At the HSE06 hybrid DFT level, CsPaF6 [R-3] shows a calculated band-gap energy of 6.66 eV.